Calculated properties

aminated monoclinic HfO2(001), with 3.8 bridging NH2 and 3.8 bridging OH per nm², surface Hf atom (bonded to 5 O and N, and to O of the adsorbate; 1.2 Å below the adsorbate-free surface's top heavy atom) beside reacted hexafluoroacetylacetone (enol) (split into C5HF6O2 (on Hf) and H (on O)), coverage 0.95 per nm² | r²SCAN+rVV10 (remark: the surface is metastable, as it has a lower form; other products may be lower) | minimum bond distance r_min(Hf–O) 2.07 angstrom | maximum bond distance r_max(Hf–O) 2.26 angstrom | hafnium–nitrogen bond length 2.21 angstrom | distance from surface Hf to the bonded O atom of the adsorbate 2.28 angstrom
clean C54-TiSi2(001), surface Ti atom (bonded to 8 Si, and to F of the adsorbate; 0.2 Å above the adsorbate-free surface's top heavy atom; one of 2 alike) beside reacted SF4 (split into S (on Si and Ti), 3 × F (on Ti) and F (on Si and Ti)), coverage 0.64 × 10¹⁴ cm⁻² | r²SCAN on r²SCAN+rVV10 geometries (remark: the thin slab distorts; the surface is metastable, as it has a lower form; other products may be lower) | ground-state QTAIM charge of Ti 1.50 e | final-state Bader charge of Ti, including the core-hole charge 1.10 e
clean Ge(001)-2×1, reaction H2O(g) → OH* + H* (dissociative adsorption; OH goes to the Sn atom and H to the Ge atom) at neighbouring atoms of two dimers in one row (bare Ge and bare Sn), 2.56 nm² cell | RPBE//r²SCAN+rVV10 (remark: not checked against measurements) | energy of adsorption before reaction, with negative values for bound states -0.22 eV | energy of reaction, from isolated reactants to product -0.15 eV
pristine p(2×2)-reconstructed Si(100) with buckled dimers, surface Si atom (bonded to 3 Si, and to Cl of the adsorbate; 0.3 Å below the adsorbate-free surface's top heavy atom; one of 2 alike) beside reacted WCl5 (split into Cl3W (on Si) and 2 × Cl (on Si)), coverage 0.85 × 10¹⁴ cm⁻² | PBEsol ΔSCF on r²SCAN+rVV10 geometries (remark: its lab check passed, but had no case like this; other products may be lower) | EB(Si 2p3/2) (adsorbate-free surface E_vac = 0, calibrated to one experimental line) 105.14 eV | Si 2p3/2 relative binding energy (substrate line set to zero) 0.80 eV
H2PO4⁻ pathway for Si–N cleavage of the SiO_xN_y model cluster Si(OSiH3)2(NH2)-NHSiH3 in water, associative pathway, 3 additional explicit waters, etchant concentration 1 mol/L | LC-ωPBE-D3(BJ)/SMD//B3LYP-D4 (remark: this method missed its lab check; the change with temperature is unreliable; probably overstates the barrier, as another protonated group would leave first; ωB97M-V's Si-N barriers are far below those from measured etch rates) | log10 of the reaction rate per bond in 1/s from the Eyring equation at 80 °C with 1 M etchant 5.2 | log10 of the reaction rate per bond in 1/s from the Eyring equation at 160 °C with 1 M etchant 4.6
amorphous indium gallium zinc oxide with an atomic ratio of In:Ga:Zn = 2:3:1, In atom (with a share of the trapped electrons; neighbours O at 2.17, 2.17, 2.18 and 2.34 Å; nearest metal In at 2.80 Å; 4.26 Å from the defect) at an O vacancy holding one H (charge -1; as H on metal; the missing O was bonded to 3 In and 1 Ga; nearest metals Ga at 2.0 Å, In at 2.3 Å, In at 2.3 Å, In at 2.4 Å and Ga at 2.8 Å) | r²SCAN (remark: such values missed their lab check, which had only other elements; a learned potential made the glass; it may ionize in a larger cell; metals trap two of the electrons, and in HSE06 such forms are almost never as stable as charge +1; includes a lasting rearrangement of the glass) | quadrupole coupling constant C_Q of ¹¹⁵In -210 MHz | electric field gradient asymmetry parameter 0.66
Cu(hfac)(vtms) adsorbed on Al/Cu-terminated θ-CuAl2(101), hfac: hexafluoroacetylacetonate, vtms: vinyltrimethylsilane, SiC5H12 | detailed balance with unit sticking on optB88-vdW//rev-vdW-DF2 (remark: the same calculation in rev-vdW-DF2 missed its lab check on binding energies; some starts fell apart, so it may be short-lived) | base-10 logarithm of the desorption rate constant in s⁻¹ at 200 °C -7.6 | base-10 logarithm of the desorption rate constant in s⁻¹ at 300 °C -3.1 | base-10 logarithm of the desorption rate constant in s⁻¹ at 400 °C 0.0
clean AlSb(110), neutral C atom on Sb's site, 1.61 nm² cell | HSE06-D3(BJ)//r²SCAN+rVV10 (remark: r2SCAN+rVV10 missed its lab check; its electronic state is in doubt) | energy change on moving the atom from the sixth layer to the top layer -0.19 eV | segregation energy from the 6th to the 2nd atomic layer, negative if favorable -0.44 eV | E(layer 3) − E(layer 6) 0.03 eV | fourth-layer segregation energy, referenced to the sixth layer, negative if favourable -0.08 eV
2-atom rhenium cluster on the (110) surface of molybdenum, most stable isomer lying flat on the surface | r²SCAN+rVV10 | r_min(Re-Re) within the cluster 2.57 angstrom | nearest-neighbor distance to a surface Mo atom 2.38 angstrom | net Bader charge of the cluster -0.91 e | Hirshfeld-partitioned net spin moment on the supported cluster 0.0 Bohr magnetons | energy to detach the cluster from the support with its shape held frozen (positive if bound) 11.36 eV
(100)-oriented Si0.5Ge0.5 with a 2×1 surface whose dimer atoms each carry one H, etch step (*Si)SiH3 → *SiH + SiH2(g) (SiH2 leaving; once the site has reacted with 2 H2), at the Si initially bonded to H at 1.48, 1.48 and 1.49 Å and to Si at 2.35 Å, breaking its 1.48 Å and 2.35 Å bonds, 1.22 nm² cell | HSE06-D3(BJ)//r²SCAN+rVV10 with a CCSD(T) cluster correction (remark: r2SCAN+rVV10 missed its lab check on barriers; one random arrangement of the alloy; the products lie above the transition state; the saddle covers only part of the step) | kinetic barrier 1.86 eV | overall Ea (max. rise from any state to a later one, incl. desorption) 2.60 eV
clean 4H-SiC(11-20), etch step SOCl2(g) → 2 Cl (each on 1 Si) + SO (on 1 C and 1 Si) (SOCl2 breaking its S-Cl bond), lateral cell area of 1.07 nm² | rev-vdW-DF2//r²SCAN+rVV10 (remark: not checked against measurements) | reaction energy referenced to the separated reactants -3.56 eV
wurtzite AlN doped with Hf (6.25% of cation sites), charge-compensated by cation vacancies (2.08% of cation sites), (0001) layer under equibiaxial strain of -1%, one Al44Hf3N48 special quasi-random cell, domain-wall-free polarity inversion through the h-BN-like layered structure | GGA-PBEsol (remark: the same calculation in r2SCAN+rVV10 missed its lab check; real films switch at far lower fields) | intrinsic Ec from the steepest slope of the path (forward) 31.4 MV/cm | intrinsic Ec from the steepest slope of the path (backward) 31.4 MV/cm